Computed values

compound & symmetry & theory & remark & result \\
\hline
tetragonal ordered PbS0.25Se0.5Te0.25 & P-4m2, no. 115 & GAM & doubtful & mean electronic relative permittivity 7.788; long-wavelength refractive index (mean over directions) 2.791 \\
tetragonal PoGa2S4 & I4/m, no. 87 & PBEsol & - & mean electronic relative permittivity 7.919; long-wavelength refractive index (mean over directions) 2.814; birefringence (extraordinary less ordinary index) -0.370 \\